Relaxed structures from a DFT study of the C vacancy at the C core of the 90° Shockley partial in SiC (F-43m)

They can include metastable forms and reference structures, such as a clean host or a free molecule. Learned potentials proposed many of the starting structures, and made any amorphous part.

The defect in the dipole's cell (C287Si288), relaxed in r2SCAN:
575
Lattice="15.0888 -15.1411 0.0158 16.9147 15.1411 -0.0209 0 0 12.3218" pbc="T T T"
C 15.708 -12.924 0.015
Si 17.458 -12.283 0.014
C 12.052 -10.414 0.016
Si 13.835 -9.778 0.013
C 8.44 -7.879 0.026
C 13.823 -7.883 0.009
Si 15.608 -7.254 0.005
Si 10.239 -7.24 0.01
Si 22.704 -4.785 0.016
Si 6.606 -4.687 0.025
C 22.756 -2.899 0.019
C 27.851 -2.921 0.009
C 6.528 -2.797 0.014
Si 2.883 -2.177 0.025
C 2.62 -0.295 0.04
Si 0.811 0.326 0.012
Si 6.052 0.367 0.019
C 27.266 2.157 0.01
Si 29.042 2.83 -0.001
C 23.543 4.686 0.034
Si 25.347 5.333 0.011
Si 19.933 5.383 -0.005
C 9.351 7.243 -0.011
Si 11.119 7.85 0.007
Si 21.77 7.901 0.035
Si 16.602 7.971 0.013
C 11.09 9.713 0.042
C 16.384 9.83 0.031
C 21.74 9.801 0.016
Si 12.838 10.351 0.003
Si 18.142 10.459 0.026
C 18.039 12.332 0.009
Si 14.476 12.903 -0.009
Si 10.915 0.503 0.133
Si 23.54 2.759 0.066
C 19.997 7.271 0.067
Si 24.526 -2.324 0.169
C 25.059 -0.5 0.608
Si 8.815 0.509 1.164
C 26.593 -0.496 1.32
C 20.032 -10.363 1.528
Si 16.506 -9.77 1.548
C 16.492 -7.883 1.544
C 21.781 -7.88 1.531
Si 23.553 -7.292 1.54
Si 18.263 -7.249 1.54
C 12.967 -5.352 1.548
C 18.294 -5.367 1.538
Si 20.069 -4.751 1.538
Si 9.37 -4.658 1.514
Si 14.773 -4.729 1.543
C 20.152 -2.866 1.531
C 14.88 -2.836 1.542
C 9.412 -2.73 1.451
Si 21.927 -2.27 1.548
Si 11.339 -2.15 1.525
Si 16.697 -2.201 1.531
C 22.173 -0.378 1.483
C 16.934 -0.313 1.513
Si 13.5 0.329 1.55
Si 18.754 0.329 1.477
Si 30.173 0.313 1.52
C 3.261 2.235 1.538
C 13.648 2.222 1.529
C 18.945 2.232 1.493
C 8.45 2.323 1.462
Si 20.786 2.817 1.523
Si 4.983 2.908 1.517
Si 15.425 2.855 1.524
Si 10.203 2.95 1.517
C 15.501 4.743 1.522
C 20.832 4.721 1.535
C 26.241 4.668 1.546
C 10.228 4.8 1.528
Si 6.699 5.405 1.502
Si 12.002 5.383 1.527
Si 17.273 5.394 1.514
C 12.031 7.246 1.53
Si 13.81 7.876 1.512
C 13.731 9.75 1.544
C 15.374 12.294 1.542
Si 17.111 12.946 1.542
C 16.887 14.832 1.529
C 13.05 -12.934 1.553
Si 14.813 -12.294 1.556
C 14.737 -10.405 1.552
Si 11.129 -9.803 1.558
C 11.129 -7.886 1.553
Si 12.929 -7.253 1.55
Si 7.55 -7.227 1.574
C 23.547 -5.444 1.552
C 7.554 -5.292 1.559
Si 25.298 -4.839 1.619
C 3.83 -2.803 1.569
Si 26.97 -2.332 1.557
Si 5.614 -2.137 1.577
C 5.339 -0.251 1.617
C 11.757 -0.298 1.584
Si 3.483 0.351 1.571
Si 26.267 2.728 1.556
Si 22.648 5.336 1.572
C 17.325 7.273 1.591
C 22.677 7.26 1.573
Si 19.098 7.902 1.596
C 19.05 9.801 1.562
Si 15.471 10.413 1.559
Si 20.829 10.442 1.555
C 25.267 -2.997 1.713
C 24.381 2.11 1.658
Si 23.921 0.234 1.868
C 9.091 -0.274 2.891
Si 8.603 -2.101 3.024
C 19.543 -0.324 3.037
C 29.278 -0.333 3.021
Si 21.339 0.274 3.01
Si 27.402 0.264 2.969
Si 7.579 2.95 3.011
C 7.583 4.804 3.036
C 15.714 -12.923 3.096
Si 17.464 -12.283 3.097
C 12.048 -10.422 3.095
C 17.395 -10.399 3.088
Si 13.833 -9.782 3.092
Si 19.15 -9.758 3.079
C 8.444 -7.882 3.11
C 13.822 -7.887 3.089
C 19.134 -7.886 3.078
Si 15.608 -7.256 3.085
Si 20.898 -7.272 3.073
Si 10.237 -7.23 3.092
C 15.647 -5.366 3.081
C 20.907 -5.414 3.077
C 10.258 -5.301 3.077
Si 22.673 -4.844 3.085
Si 12.082 -4.704 3.088
Si 17.433 -4.734 3.077
Si 6.656 -4.633 3.106
C 22.679 -3.018 3.084
C 27.853 -2.906 3.105
C 12.165 -2.805 3.094
C 17.536 -2.846 3.071
C 6.649 -2.665 3.1
Si 2.869 -2.192 3.101
Si 14.025 -2.191 3.085
Si 19.325 -2.217 3.065
C 2.624 -0.302 3.093
C 14.296 -0.307 3.103
Si 0.823 0.328 3.081
Si 10.864 0.348 3.086
Si 16.104 0.325 3.074
C 11.015 2.238 3.052
C 16.284 2.214 3.062
C 21.651 2.163 3.087
C 27.24 2.164 3.07
C 5.823 2.355 3.069
Si 18.083 2.85 3.053
Si 29.03 2.819 3.067
Si 12.79 2.855 3.064
C 12.851 4.735 3.069
C 18.158 4.742 3.05
C 23.54 4.685 3.134
Si 25.349 5.33 3.094
Si 9.348 5.401 3.062
Si 14.623 5.363 3.063
Si 19.956 5.364 3.084
C 14.643 7.245 3.071
C 9.353 7.254 3.067
C 19.993 7.27 3.121
Si 11.128 7.846 3.082
Si 16.404 7.891 3.096
Si 21.782 7.911 3.111
C 11.1 9.698 3.121
C 16.365 9.777 3.097
C 21.768 9.835 3.094
Si 12.836 10.354 3.091
Si 18.129 10.415 3.097
C 18.028 12.303 3.081
Si 14.467 12.921 3.07
Si 6.013 0.505 3.219
Si 23.528 2.76 3.185
Si 24.36 -2.348 3.265
C 23.845 -0.512 3.73
Si 8.105 0.511 4.25
C 22.303 -0.498 4.398
C 8.437 2.321 4.546
C 13.036 -12.94 4.63
Si 14.807 -12.301 4.635
C 14.733 -10.41 4.633
C 20.029 -10.362 4.627
Si 11.146 -9.781 4.637
Si 16.503 -9.774 4.628
C 11.137 -7.873 4.632
C 16.489 -7.887 4.625
C 21.782 -7.879 4.612
Si 18.26 -7.254 4.619
Si 23.553 -7.283 4.624
Si 12.934 -7.249 4.629
C 12.972 -5.353 4.623
C 18.289 -5.375 4.618
C 23.549 -5.428 4.637
C 7.55 -5.299 4.645
Si 20.063 -4.765 4.615
Si 9.365 -4.662 4.629
Si 14.776 -4.731 4.621
C 20.136 -2.89 4.61
C 3.807 -2.829 4.636
C 14.886 -2.842 4.618
C 9.403 -2.733 4.622
Si 21.908 -2.326 4.605
Si 26.964 -2.276 4.635
Si 11.295 -2.154 4.649
Si 16.699 -2.205 4.612
Si 5.575 -2.143 4.636
C 26.735 -0.383 4.553
C 16.939 -0.32 4.608
Si 13.435 0.338 4.639
Si 18.741 0.315 4.588
Si 30.153 0.306 4.582
C 3.253 2.231 4.626
C 13.634 2.219 4.609
C 18.947 2.203 4.595
Si 15.421 2.844 4.601
Si 20.772 2.822 4.615
Si 26.336 2.807 4.643
Si 4.977 2.911 4.62
Si 10.193 2.901 4.59
C 15.492 4.732 4.602
C 20.837 4.722 4.629
C 26.274 4.712 4.63
C 10.215 4.766 4.598
Si 6.699 5.402 4.587
Si 11.984 5.368 4.611
Si 17.274 5.363 4.595
C 11.991 7.233 4.623
C 17.293 7.253 4.624
Si 13.75 7.864 4.611
Si 19.071 7.888 4.65
C 13.721 9.738 4.627
C 19.039 9.781 4.635
Si 15.466 10.396 4.633
Si 20.816 10.424 4.631
C 15.372 12.284 4.617
Si 17.111 12.932 4.617
C 16.889 14.824 4.593
Si 7.543 -7.23 4.653
Si 25.307 -4.829 4.678
C 25.282 -2.976 4.738
C 5.161 -0.281 4.685
C 11.574 -0.27 4.689
Si 3.417 0.337 4.653
C 24.553 2.143 4.744
Si 22.644 5.343 4.658
C 22.666 7.262 4.654
Si 24.988 0.258 4.956
C 7.822 -0.285 5.959
Si 21.512 0.262 6.043
Si 19.338 -2.222 6.143
Si 8.318 -2.138 6.096
C 19.634 -0.34 6.089
C 29.363 -0.35 6.138
Si 16.091 0.317 6.14
Si 27.569 0.259 6.088
C 16.275 2.204 6.142
C 21.685 2.162 6.135
C 5.871 2.257 6.144
C 11.066 2.343 6.146
Si 18.078 2.831 6.133
Si 7.585 2.934 6.098
Si 12.819 2.893 6.149
C 18.154 4.716 6.125
C 7.575 4.79 6.121
Si 9.34 5.385 6.136
Si 14.623 5.37 6.143
C 9.338 7.24 6.146
C 14.631 7.247 6.15
C 15.707 -12.928 6.177
Si 17.457 -12.285 6.176
C 12.052 -10.416 6.178
C 17.394 -10.397 6.169
Si 13.835 -9.779 6.175
Si 19.148 -9.742 6.16
C 8.433 -7.88 6.196
C 13.823 -7.884 6.171
C 19.139 -7.868 6.159
Si 15.608 -7.255 6.166
Si 20.91 -7.253 6.154
Si 10.236 -7.24 6.175
C 15.646 -5.365 6.163
C 20.93 -5.379 6.159
C 10.27 -5.329 6.157
Si 22.704 -4.786 6.176
Si 6.597 -4.694 6.184
Si 12.089 -4.717 6.163
Si 17.434 -4.735 6.158
C 22.755 -2.899 6.179
C 27.849 -2.924 6.174
C 6.522 -2.803 6.175
C 12.194 -2.826 6.159
C 17.539 -2.847 6.153
Si 2.873 -2.197 6.184
Si 14.033 -2.201 6.157
C 2.614 -0.309 6.2
C 14.292 -0.318 6.155
Si 0.809 0.319 6.175
Si 6.048 0.361 6.18
C 27.266 2.155 6.172
Si 23.539 2.759 6.229
Si 29.042 2.828 6.162
C 23.542 4.686 6.201
C 12.861 4.759 6.151
Si 25.345 5.332 6.176
Si 19.945 5.354 6.168
C 19.96 7.252 6.196
Si 11.101 7.848 6.165
Si 16.395 7.877 6.153
Si 21.747 7.888 6.191
C 11.086 9.711 6.203
C 16.367 9.761 6.174
C 21.728 9.79 6.175
Si 12.834 10.348 6.168
Si 18.128 10.404 6.175
C 18.03 12.294 6.161
Si 14.477 12.891 6.162
Si 24.526 -2.326 6.33
Si 10.91 0.498 6.294
C 25.058 -0.502 6.77
Si 8.81 0.503 7.325
C 26.592 -0.498 7.481
C 9.407 -2.735 7.612
C 22.171 -0.379 7.646
Si 18.76 0.304 7.645
C 8.443 2.316 7.622
C 13.051 -12.939 7.714
Si 14.813 -12.297 7.717
C 14.737 -10.407 7.713
C 20.03 -10.366 7.689
Si 11.128 -9.805 7.719
Si 16.505 -9.771 7.709
C 11.127 -7.887 7.715
C 16.492 -7.885 7.705
C 21.778 -7.882 7.692
Si 12.928 -7.255 7.712
Si 18.263 -7.251 7.701
Si 23.55 -7.295 7.703
Si 7.527 -7.23 7.741
C 12.966 -5.354 7.709
C 18.294 -5.369 7.699
C 23.546 -5.446 7.714
C 7.544 -5.297 7.721
Si 20.069 -4.753 7.7
Si 9.364 -4.663 7.675
Si 14.772 -4.732 7.704
C 20.151 -2.868 7.693
C 3.821 -2.816 7.729
C 14.879 -2.84 7.703
Si 21.926 -2.271 7.709
Si 26.969 -2.335 7.72
Si 11.336 -2.155 7.685
Si 16.696 -2.208 7.692
Si 5.607 -2.145 7.737
C 11.752 -0.304 7.745
C 16.935 -0.324 7.675
Si 3.478 0.342 7.731
Si 13.496 0.321 7.71
Si 30.174 0.307 7.682
C 3.259 2.228 7.698
C 13.64 2.211 7.689
C 18.957 2.187 7.668
Si 26.267 2.726 7.718
Si 15.418 2.837 7.683
Si 20.787 2.808 7.692
Si 4.981 2.904 7.677
Si 10.193 2.943 7.677
C 15.486 4.722 7.68
C 20.833 4.718 7.714
C 26.24 4.666 7.708
C 10.208 4.791 7.686
Si 17.274 5.337 7.652
Si 22.64 5.331 7.741
Si 6.696 5.402 7.663
Si 11.974 5.373 7.686
C 11.977 7.235 7.699
C 17.288 7.221 7.662
C 22.634 7.255 7.746
Si 13.733 7.86 7.686
Si 19.047 7.883 7.734
C 13.718 9.734 7.714
C 19.035 9.779 7.72
Si 15.479 10.339 7.732
Si 20.814 10.428 7.714
C 15.381 12.245 7.71
Si 17.11 12.918 7.701
C 16.885 14.813 7.689
Si 25.297 -4.842 7.783
C 5.334 -0.257 7.777
C 24.38 2.108 7.82
C 25.266 -2.999 7.875
Si 23.92 0.232 8.03
C 9.086 -0.28 9.052
Si 27.403 0.261 9.129
C 17.394 -10.402 9.249
Si 19.15 -9.76 9.24
C 13.823 -7.888 9.249
C 19.133 -7.887 9.24
Si 15.608 -7.257 9.245
Si 20.898 -7.273 9.236
C 15.646 -5.367 9.242
C 20.906 -5.415 9.24
C 10.255 -5.304 9.237
Si 22.673 -4.846 9.247
Si 12.08 -4.706 9.248
Si 17.433 -4.736 9.239
C 22.678 -3.019 9.246
C 17.536 -2.848 9.234
Si 14.023 -2.195 9.245
Si 19.326 -2.222 9.231
Si 8.598 -2.106 9.184
C 19.544 -0.333 9.209
C 29.281 -0.345 9.18
Si 0.821 0.32 9.239
Si 10.858 0.341 9.247
Si 16.101 0.314 9.233
Si 21.338 0.271 9.175
C 11.004 2.229 9.212
C 16.278 2.197 9.219
C 27.242 2.161 9.23
C 5.821 2.354 9.229
Si 12.775 2.839 9.222
Si 18.079 2.822 9.209
Si 29.031 2.817 9.227
Si 7.576 2.948 9.172
C 12.817 4.715 9.221
C 18.156 4.698 9.179
C 7.579 4.802 9.198
Si 14.576 5.331 9.21
Si 9.342 5.398 9.226
C 14.581 7.206 9.212
C 9.344 7.251 9.237
Si 16.385 7.663 9.236
C 18.021 12.28 9.242
Si 14.471 12.904 9.229
C 15.714 -12.928 9.255
Si 17.463 -12.286 9.256
C 12.049 -10.423 9.255
Si 13.833 -9.783 9.252
C 8.435 -7.884 9.269
Si 10.232 -7.231 9.252
Si 6.647 -4.638 9.267
C 27.852 -2.911 9.267
C 12.163 -2.808 9.255
C 6.643 -2.669 9.26
Si 2.864 -2.203 9.263
C 2.62 -0.31 9.256
C 14.293 -0.315 9.263
C 21.652 2.161 9.255
Si 23.528 2.759 9.349
C 23.538 4.683 9.298
Si 25.346 5.328 9.256
Si 19.926 5.364 9.256
C 19.869 7.274 9.33
Si 11.115 7.842 9.255
Si 21.721 7.911 9.295
C 11.097 9.695 9.287
C 16.392 9.651 9.299
C 21.752 9.832 9.258
Si 12.834 10.35 9.258
Si 18.125 10.383 9.265
Si 24.359 -2.349 9.427
Si 6.013 0.504 9.378
C 23.845 -0.513 9.892
Si 8.105 0.512 10.41
C 22.304 -0.5 10.561
Si 17.165 5.407 10.594
C 26.735 -0.383 10.713
Si 30.153 0.307 10.739
C 8.436 2.322 10.707
C 15.443 4.694 10.74
C 13.037 -12.94 10.789
Si 14.807 -12.301 10.794
C 14.733 -10.41 10.793
C 20.03 -10.361 10.79
Si 11.147 -9.781 10.796
Si 16.503 -9.774 10.789
C 11.138 -7.873 10.79
C 16.489 -7.887 10.786
C 21.782 -7.879 10.776
Si 18.26 -7.254 10.78
Si 23.552 -7.283 10.792
Si 7.537 -7.23 10.809
Si 12.934 -7.249 10.788
C 12.971 -5.353 10.783
C 18.289 -5.375 10.78
C 23.549 -5.428 10.8
C 7.547 -5.299 10.804
Si 20.062 -4.765 10.778
Si 25.306 -4.828 10.841
Si 9.363 -4.663 10.789
Si 14.776 -4.731 10.782
C 20.137 -2.891 10.775
C 3.815 -2.816 10.8
C 14.885 -2.842 10.78
C 9.401 -2.735 10.782
Si 21.908 -2.327 10.767
Si 26.964 -2.276 10.795
Si 11.293 -2.157 10.81
Si 16.698 -2.205 10.775
Si 5.58 -2.135 10.797
C 5.165 -0.275 10.846
C 16.937 -0.319 10.771
Si 3.419 0.339 10.812
Si 13.429 0.331 10.799
Si 18.738 0.32 10.754
C 3.253 2.232 10.785
C 13.622 2.206 10.766
C 18.94 2.214 10.76
Si 15.405 2.824 10.754
Si 20.768 2.827 10.778
Si 26.337 2.806 10.803
Si 4.978 2.912 10.781
Si 10.192 2.901 10.752
C 20.827 4.729 10.79
C 26.276 4.711 10.79
C 10.216 4.767 10.761
Si 22.637 5.344 10.818
Si 6.7 5.402 10.75
Si 11.985 5.366 10.774
C 12.006 7.232 10.792
C 22.653 7.263 10.812
Si 13.776 7.858 10.772
C 13.729 9.732 10.789
C 19.053 9.84 10.815
Si 15.48 10.373 10.795
Si 20.827 10.441 10.798
C 15.378 12.271 10.772
Si 17.112 12.932 10.777
C 16.889 14.824 10.754
C 25.281 -2.976 10.9
C 11.57 -0.274 10.851
C 24.554 2.142 10.905
Si 18.983 7.973 10.975
Si 24.989 0.258 11.116
C 7.827 -0.28 12.122
Si 21.512 0.264 12.204
Si 27.568 0.262 12.247
C 18.106 4.833 12.236
C 17.395 -10.395 12.33
Si 19.148 -9.741 12.322
C 19.139 -7.867 12.321
Si 20.909 -7.253 12.317
C 15.646 -5.363 12.324
C 20.93 -5.379 12.321
C 10.272 -5.327 12.317
Si 12.091 -4.715 12.324
Si 17.434 -4.733 12.32
C 12.195 -2.824 12.32
C 17.539 -2.843 12.315
Si 14.034 -2.198 12.319
Si 19.337 -2.217 12.306
Si 8.322 -2.134 12.258
C 14.292 -0.314 12.316
C 19.633 -0.332 12.253
C 29.363 -0.342 12.294
Si 16.091 0.326 12.3
C 16.27 2.219 12.299
C 21.685 2.164 12.293
C 5.874 2.261 12.306
C 11.073 2.35 12.307
Si 7.588 2.937 12.26
Si 12.828 2.901 12.308
Si 18.055 2.89 12.269
C 7.581 4.793 12.284
C 12.881 4.772 12.31
Si 9.348 5.388 12.301
Si 14.654 5.381 12.294
C 14.765 7.265 12.266
